Computed values

r2SCAN molecular dynamics predicts that a primary N recoil in hexagonal AlN (P6_3mc, hexagonal) (wurtzite structure, bonded to 4 Al, 192-atom cell at 0 K, kicked along [0.11 0.08 -0.19 -1], 10° from pointing at a bonded neighbour, on a line that passes 0.3 Å from the Al atom 1.9 Å ahead) (remark: not checked against measurements; from the kinematics of one head-on collision with a free atom) has an E_min of H ions to transfer E_d (any surviving defect) of 196 eV, an E_min of He ions to transfer E_d (any surviving defect) of 71.0 eV, an E_min of B ions to transfer E_d (any surviving defect) of 49.9 eV, an E_min of F ions to transfer E_d (any surviving defect) of 50.2 eV, an E_min of Ar ions to transfer E_d (any surviving defect) of 63.9 eV and an E_min of As ions to transfer E_d (any surviving defect) of 92.5 eV.

r2SCAN molecular dynamics predicts that a primary Si recoil in cubic Si (Fd-3m, cubic) (bonded to 4 Si, 144-atom cell at 0 K, kicked along [-0.33 -0.95 -1], 49° from pointing at a bonded neighbour, on a line that passes 0.9 Å from the Si atom 3.7 Å ahead) (remark: not checked against measurements; may be too low, as the damage wasn't relaxed; from the kinematics of one head-on collision with a free atom) has an E_min of H ions to transfer E_d (any surviving defect) of 85.2 eV, an E_min of He ions to transfer E_d (any surviving defect) of 26.1 eV, an E_min of B ions to transfer E_d (any surviving defect) of 14.2 eV, an E_min of F ions to transfer E_d (any surviving defect) of 11.8 eV, an E_min of Ar ions to transfer E_d (any surviving defect) of 11.8 eV and an E_min of As ions to transfer E_d (any surviving defect) of 14.4 eV.

r2SCAN molecular dynamics gives a primary N recoil in N4Si3 (β-Si3N4 structure, off the threefold axes, bonded to 3 Si, 182-atom cell at 0 K, kicked along [-0.03 -0.1 0.13 1], 60° from pointing at a bonded neighbour, on a line that passes 0.3 Å from the Si atom 3.4 Å ahead) (remark: not checked against measurements; from the kinematics of one head-on collision with a free atom) an E_min of H ions to transfer E_d (any surviving defect) of 215 eV, an E_min of He ions to transfer E_d (any surviving defect) of 77.8 eV, an E_min of B ions to transfer E_d (any surviving defect) of 54.7 eV, an E_min of F ions to transfer E_d (any surviving defect) of 55.1 eV, an E_min of Ar ions to transfer E_d (any surviving defect) of 70.0 eV and an E_min of As ions to transfer E_d (any surviving defect) of 101 eV.

r2SCAN molecular dynamics gives a primary Si recoil in cubic ordered Si0.5Ge0.5 (F-43m, cubic) (bonded to 4 Ge, 144-atom cell at 0 K, kicked about 3° off [111], 3° from pointing at a bonded neighbour, on a line that passes 0.1 Å from the Ge atom 2.4 Å ahead) (remark: not checked against measurements; from the kinematics of one head-on collision with a free atom) an E_min of H ions to transfer E_d (any surviving defect) of 112 eV, an E_min of He ions to transfer E_d (any surviving defect) of 34.3 eV, an E_min of B ions to transfer E_d (any surviving defect) of 18.7 eV, an E_min of F ions to transfer E_d (any surviving defect) of 15.6 eV, an E_min of Ar ions to transfer E_d (any surviving defect) of 15.5 eV and an E_min of As ions to transfer E_d (any surviving defect) of 18.9 eV.

r2SCAN molecular dynamics predicts that a recoiling Ge atom in Ge (Fd-3m) (bonded to 4 Ge, 144-atom cell at 0 K, kicked along [-1 -0.32 -0.49], 54° from pointing at a bonded neighbour, on a line that passes 0.6 Å from the Ge atom 4.7 Å ahead) (remark: not checked against measurements; from the kinematics of one head-on collision with a free atom) has an E_min of H ions to transfer E_d (any surviving defect) of 254 eV, an E_min of He ions to transfer E_d (any surviving defect) of 69.2 eV, an E_min of B ions to transfer E_d (any surviving defect) of 30.4 eV, an E_min of F ions to transfer E_d (any surviving defect) of 20.8 eV, an E_min of Ar ions to transfer E_d (any surviving defect) of 15.0 eV and an E_min of As ions to transfer E_d (any surviving defect) of 13.7 eV.

r2SCAN molecular dynamics gives a recoiling O atom in MgO (Fm-3m) (bonded to 6 Mg, 184-atom cell at 0 K, kicked about 3° off [100], 3° from pointing at a bonded neighbour, on a line that passes 0.1 Å from the Mg atom 2.1 Å ahead) (remark: this method missed its lab check in oxides; from the kinematics of one head-on collision with a free atom) an E_min of H ions to transfer E_d (any surviving defect) of 457 eV, an E_min of He ions to transfer E_d (any surviving defect) of 159 eV, an E_min of B ions to transfer E_d (any surviving defect) of 106 eV, an E_min of F ions to transfer E_d (any surviving defect) of 103 eV, an E_min of Ar ions to transfer E_d (any surviving defect) of 125 eV and an E_min of As ions to transfer E_d (any surviving defect) of 176 eV.

r2SCAN molecular dynamics predicts that a recoiling C atom in C (Fd-3m) (bonded to 4 C, 184-atom cell at 0 K, kicked about 3° off [111], 3° from pointing at a bonded neighbour, on a line that passes 0.1 Å from the C atom 1.5 Å ahead) (remark: not checked against measurements; from the kinematics of one head-on collision with a free atom) has an E_min of H ions to transfer E_d (any surviving defect) of 120 eV, an E_min of He ions to transfer E_d (any surviving defect) of 45.6 eV, an E_min of B ions to transfer E_d (any surviving defect) of 34.3 eV, an E_min of F ions to transfer E_d (any surviving defect) of 36.0 eV, an E_min of Ar ions to transfer E_d (any surviving defect) of 48.1 eV and an E_min of As ions to transfer E_d (any surviving defect) of 71.8 eV.

r2SCAN molecular dynamics predicts that a recoiling As atom in GaAs (F-43m) (bonded to 4 Ga, 144-atom cell at 0 K, kicked along [0.75 0.4 1], 54° from pointing at a bonded neighbour, on a line that passes 1.3 Å from the As atom 3.8 Å ahead) (remark: not checked against measurements; from the kinematics of one head-on collision with a free atom) has an E_min of H ions to transfer E_d (any surviving defect) of 261 eV, an E_min of He ions to transfer E_d (any surviving defect) of 71.1 eV, an E_min of B ions to transfer E_d (any surviving defect) of 31.1 eV, an E_min of F ions to transfer E_d (any surviving defect) of 21.2 eV, an E_min of Ar ions to transfer E_d (any surviving defect) of 15.1 eV and an E_min of As ions to transfer E_d (any surviving defect) of 13.7 eV.

r2SCAN molecular dynamics gives a primary S recoil in S2W (2H polytype, bonded to 3 W, 150-atom cell at 0 K, at r2SCAN+rVV10's lattice, kicked about 3° off the line of one of its bonds, away from that neighbour, 98° from pointing at a bonded neighbour, 133° from the c axis, on a line that passes 0.3 Å from the S atom 4.8 Å ahead) (remark: not checked against measurements; from the kinematics of one head-on collision with a free atom) an E_min of H ions to transfer E_d (any surviving defect) of 80.5 eV, an E_min of He ions to transfer E_d (any surviving defect) of 24.1 eV, an E_min of B ions to transfer E_d (any surviving defect) of 12.6 eV, an E_min of F ions to transfer E_d (any surviving defect) of 10.2 eV, an E_min of Ar ions to transfer E_d (any surviving defect) of 9.64 eV and an E_min of As ions to transfer E_d (any surviving defect) of 11.3 eV.